r2SCAN+rVV10 with HSE06 band edges run on In3AsSe6 (space group P-1), As vacancy, in the growth that favours it most finished: formation energy with Fermi level in mid gap = 1.14 eV
r2SCAN with HSE06 band edges run on rhombohedral gallium fluoride, F vacancy, in the growth that favours it most finished: formation energy with Fermi level in mid gap = -0.46 eV
r2SCAN with HSE06 band edges run on Pb2NbO2(SeO3)2Cl (space group P21), N on O's site, site 2a at 0.44 0.22 0.37, in the growth that favours it most (remark: further charges may be stable) finished: formation energy with Fermi level in mid gap = 3.82 eV
r2SCAN with HSE06 band edges run on InGa3N4 (indium gallium nitride) (space group Cm, #8), H interstitial, in the growth that favours it most finished: formation energy with Fermi level in mid gap = 1.04 eV
r2SCAN+rVV10 with HSE06 band edges run on InAgGeTe4 (space group I-4, #82), Te vacancy, in the growth that favours it most finished: formation energy with Fermi level in mid gap = 1.57 eV
r2SCAN with HSE06 band edges run on anatase TiO2 (space group I41/amd), interstitial Mg, in the growth that favours it most (remark: further charges may be stable) finished: formation energy with Fermi level in mid gap = -2.49 eV
r2SCAN with HSE06 band edges run on zinc-blende GaN (space group F-43m), Zn on Ga's site, in the growth that favours it most (remark: further charges may be stable) finished: formation energy with Fermi level in mid gap = 1.68 eV
r2SCAN with HSE06 band edges run on Sc2Se2S (space group C2/m, #12), N at the S position, in the growth that favours it most finished: formation energy with Fermi level in mid gap = 1.29 eV
r2SCAN+rVV10 with HSE06 band edges run on Ag2GeTeS2 (space group Imm2, #44), N at the S position, in the growth that favours it most finished: formation energy with Fermi level in mid gap = 2.95 eV
r2SCAN with HSE06 band edges run on chalcopyrite magnesium silicon arsenide (space group I-42d, #122), H interstitial, in the growth that favours it most finished: formation energy with Fermi level in mid gap = 1.69 eV
r2SCAN with HSE06 band edges run on boron subarsenide (space group R-3m, #166), P at the As position, in the growth that favours it most finished: formation energy with Fermi level in mid gap = 0.06 eV
r2SCAN+rVV10 with HSE06 band edges run on BiCuS2 (bismuth copper sulfide) (space group Pnma, #62), N at the S position, site 4c at 0.38 0.25 0.68, in the growth that favours it most (remark: further charges may be stable) finished: formation energy with Fermi level in mid gap = 2.49 eV
r2SCAN with HSE06 band edges run on lithium boron nitride (space group P2_1/c, #14), antisite B on the N sublattice, site 4e at 0.07 0.56 0.78, in the growth that favours it most finished: formation energy with Fermi level in mid gap = 3.25 eV
r2SCAN with HSE06 band edges run on arsenopyrite (iron arsenic sulfide), Fe vacancy, in the growth that favours it most (remark: further charges may be stable) finished: formation energy with Fermi level in mid gap = 2.62 eV
r2SCAN with HSE06 band edges run on CuLiCO3 (space group P2_1/c, #14), Cl at the O position, site 4e at 0.14 -0.0 0.32, in the growth that favours it most finished: formation energy with Fermi level in mid gap = 2.24 eV
r2SCAN+rVV10 with HSE06 band edges run on SnCdAg2Se2S2 (space group Fmm2, #42), Fe at the Sn position, in the growth that favours it most finished: formation energy with Fermi level in mid gap = 1.05 eV
r2SCAN with HSE06 band edges run on MgCdO2 (magnesium cadmium oxide) (space group R-3m, #166), Mg interstitial, in the growth that favours it most (remark: further charges may be stable) finished: formation energy with Fermi level in mid gap = 3.91 eV
r2SCAN with HSE06 band edges run on Cu3In2GaSe6 (copper indium gallium selenide) (space group C2, #5), Mg at the Cu position, site 2b at 0 0.25 0.5, in the growth that favours it most finished: formation energy with Fermi level in mid gap = 0.10 eV
r2SCAN+rVV10 with HSE06 band edges run on GaAlSb2 (gallium aluminum antimonide) (space group R3m, #160), antisite Ga on the Al sublattice, in the growth that favours it most finished: formation energy with Fermi level in mid gap = -0.03 eV
r2SCAN+rVV10 with HSE06 band edges run on silicon diselenide (space group I4/mcm, #140), Se vacancy, in the growth that favours it most finished: formation energy with Fermi level in mid gap = 1.65 eV
r2SCAN with HSE06 band edges run on GaAl3As4 (space group P-43m), Mg on Al's site, in the growth that favours it most finished: formation energy with Fermi level in mid gap = 0.44 eV
r2SCAN with HSE06 band edges run on hexagonal Y2O2S (space group P-3m1), N on S's site, in the growth that favours it most finished: formation energy with Fermi level in mid gap = 1.96 eV
r2SCAN+rVV10 with HSE06 band edges run on chalcopyrite copper aluminum ditelluride, antisite Te on the Al sublattice, in the growth that favours it most finished: formation energy with Fermi level in mid gap = 1.45 eV
r2SCAN with HSE06 band edges run on CdBeS2 (cadmium beryllium sulfide) (space group I-42d, #122), antisite S on the Cd sublattice, in the growth that favours it most finished: formation energy with Fermi level in mid gap = 1.85 eV
r2SCAN with HSE06 band edges run on magnesium silicon phosphide (space group Pna2_1, #33), C at the P position, site 4a at 0.05 0.61 0.36, in the growth that favours it most (remark: further charges may be stable) finished: formation energy with Fermi level in mid gap = 1.80 eV
r2SCAN with HSE06 band edges run on SrLaGaO4 (space group I4mm), N on O's site, site 4b at 0 0.5 0.15, in the growth that favours it most (remark: further charges may be stable) finished: formation energy with Fermi level in mid gap = 2.29 eV
r2SCAN+rVV10 with HSE06 band edges run on Te2SO7 (space group Pmn2_1, #31), Li interstitial, in the growth that favours it most (remark: further charges may be stable; The perfect crystal gains by a distortion that a defect or a carrier set off in another calculation, so it is probably unstable at 0 K, and these numbers are for the undistorted form) finished: formation energy with Fermi level in mid gap = 0.72 eV
r2SCAN with HSE06 band edges run on YSc5N6 (yttrium scandium nitride) (space group C2/m, #12), Zr at the Y position, in the growth that favours it most (remark: further charges may be stable; Its formation energy is below zero at every Fermi level, so either the crystal takes up this defect in bulk, or a competing phase that would limit it isn't listed) finished: formation energy with Fermi level in mid gap = -1.17 eV
r2SCAN+rVV10 with HSE06 band edges run on wurtzite InSb (space group P63mc), In vacancy, in the growth that favours it most (remark: further charges may be stable) finished: formation energy with Fermi level in mid gap = 2.27 eV
r2SCAN with HSE06 band edges run on 8H-ZnS (space group P63mc), interstitial S, in the growth that favours it most finished: formation energy with Fermi level in mid gap = 2.25 eV
r2SCAN with HSE06 band edges run on Th2S5 (thorium sulfide) (space group Pbcn, #60), H interstitial, in the growth that favours it most finished: formation energy with Fermi level in mid gap = 1.58 eV
r2SCAN with HSE06 band edges run on GeTa2O6 (space group Cc, #9), O vacancy, site 4a at 0.42 0.42 0.08, in the growth that favours it most finished: formation energy with Fermi level in mid gap = 1.88 eV